| Compound | System | Method | Remark | Result |
|---|---|---|---|---|
| amorphous InGaZnO4 quenched at 3 K/ps | O atom (neighbours Ga at 1.96 Å (which has 5 O), Zn at 2.04 Å (4 O), Zn at 2.10 Å (5 O), In at 2.17 Å (6 O); 2.57 Å from the defect) at interstitial H (charge 0; as H on metal; nearest metals Zn at 1.7 Å, Zn at 1.8 Å, Ga at 2.9 Å, Zn at 3.4 Å and Zn at 3.5 Å) | DFT (r2SCAN) | a learned potential made the glass; this form is never the stable one in HSE06 | s-projected atomic spin population (PAW sphere) 0.002 electrons; α minus β p-electron population in the atom's PAW sphere 0.056 electrons |
| thermal ALD of NiSi on Ni/Si-terminated NiSi(111) from NiCl2, then SiH4 | doses: 10 Pa for 2 s then 100 Pa for 10 s, with 5 s purges | a mean-field microkinetic model on optB88-vdW//rev-vdW-DF2 (worse than guessing on published processes) | this model missed its lab check; growth from the precursor alone may be false; some by-products' volatility is assumed; unlimited, CVD-like growth from an endless supply of gas, off the film's composition; the amount may depend on the film's assumed reach | net growth per cycle of nickel at a deposition temperature of 400 °C 44 atoms/nm²; net growth per cycle of silicon at a deposition temperature of 400 °C 87 atoms/nm² |
| silicon (Si) | lithium interstitial migration, path: the lowest for long-range travel, charge +1 | DFT-PBEsol | - | E_mig 0.63 eV |
| splitting of surface-bound N2H4 into 2 surface-bound NH2 fragments on the (111) face of iridium already carrying 7.8 NH per square nanometer | cell cross-section 1.03 nm^2 | optB88-vdW//rev-vdW-DF2 | the same calculation in rev-vdW-DF2 missed its lab check on clean surfaces' barriers; the layer rearranges into a higher form than its reference, and a lower one may exist; the barrier may be too high, as the path starts above the reactants' lowest state | transition-state energy relative to the adsorbed reactant 0.58 eV |
| reaction Ru(C2H5)Cp(CO)2* → Ru(C2H5)Cp(CO)* + CO* on Ru(0001) precovered with 10.1 H per nm² | cell cross-section 1.59 nm^2 | harmonic transition-state theory on rev-vdW-DF2 | this method missed its lab check on clean surfaces' barriers; the search may have missed a lower arrangement of the layer; may be too fast, as any rise to the separated fragments isn't counted | base-10 logarithm of the forward reaction rate constant in s⁻¹ at 200 °C 11.0; base-10 logarithm of the forward reaction rate constant in s⁻¹ at 300 °C 11.3; base-10 logarithm of the forward reaction rate constant in s⁻¹ at 400 °C 11.5; base-10 logarithm of the reaction probability per incident gas molecule at 300 °C, if not blocked by the layer 0.0 |
| CH2F2(ads) on TiN(111) with NH termination, one NH on every next nitrogen lattice site | not dissociated, surface concentration 1.08E14 cm-2 | vdW-DF2 | not checked against measurements; an idealized termination | adsorption energy, negative when adsorption is favourable -0.23 eV |
| α-cristobalite SiO2(101) with 4.9 single silanols per nm² | reaction O-Ta(NMe2)4* + H → O-Ta(NMe2)3* + HNMe2 (ligand's removal by a hydrogen atom; following O-H* + Ta(NMe2)5 → O-Ta(NMe2)4* + HNMe2; the grafted Ta is bonded to one O of the surface), 1.63 nm² cell | r2SCAN+rVV10 | - | R(H-N) in the transition-state geometry, new bond 1.45 angstrom; TS bond length of the Ta–N bond that is cleaved 2.27 angstrom; νi(TS), lower bound 1254 1/cm |
| amorphous indium-zinc oxide (1:3 In:Zn) | Zn atom (bonded to 4 O at 1.97 to 2.08 Å), defect-free quenched configuration #2 | DFT (r2SCAN) | such values missed their lab check; a learned potential made the glass | ⁶⁷Zn NQCC (C_Q) 13.7 MHz; η (EFG) 0.82 |
| L12 scandium trialuminide | structure optimized with r2SCAN | r2SCAN + Boltzmann transport with a constant mean free path | not checked against measurements | three-axis-averaged transverse orbital Δρ/ρ(0) at Bℓ = 100 T nm (ℓ the mean free path) 0.44 %; three-axis-averaged transverse orbital Δρ/ρ(0) at Bℓ = 1000 T nm (ℓ the mean free path) 18 %; longitudinal orbital magnetoresistance Δρ/ρ at Bℓ = 100 T nm, averaged over three axes 0.30 %; longitudinal orbital magnetoresistance Δρ/ρ at Bℓ = 1000 T nm, averaged over three axes 12 % |
| elementary step IrI* → Ir* + I* on the Si-terminated (011) facet of IrSi (indexed in the cell with b < a < c) | - | harmonic transition-state theory on RPBE//rev-vdW-DF2 | - | base-10 logarithm of the forward reaction rate constant in s⁻¹ at 200 °C 7.8; base-10 logarithm of the forward reaction rate constant in s⁻¹ at 300 °C 8.6; base-10 logarithm of the forward reaction rate constant in s⁻¹ at 400 °C 9.1; lg(k_rev/s⁻¹) at 300 °C, site-normalised, unit coverages 12.2 |
| copper at the symmetric [-111] tilt boundary Σ13 (431) of bcc molybdenum | segregant areal density 0.99 nm^-2 | RPBE | the same calculation in r2SCAN missed its lab check | solute segregation energy from its most stable site in bulk Mo to the most favourable segregation site (negative for exothermic segregation) -0.60 eV |
| bare Co(0001) | ordered monolayer of the phosphonic acid C11H25O3P (R-PO(OH)2 → RPO3H* + ½ H2, R = undecyl) | BEEF-vdW on rev-vdW-DF2 geometries | this kind of calculation missed its lab check | SAM packing density with the lowest energy per adsorbate (3.17 vs 3.81 vs 4.76) 4.76 molecules/nm² |